DFT results

Compound & Space group & Case & Functional & Remark & Result \\
\hline
Ag4 In2 Zn1 & C2/m & (100) surface, 5.8 Å film & r²SCAN+D3(BJ)-ATM & doubtful & density of states N(E) averaged over approximately E$_{F}$ ± 0.2 eV 0.401 states/eV per atom \\
Co2 Ni1 Y3 & P4/mmm & (110) surface, 7.0 Å film & PET-OMat-S (machine-learned potential) & - & surface energy γ 1.2 J/m^2 \\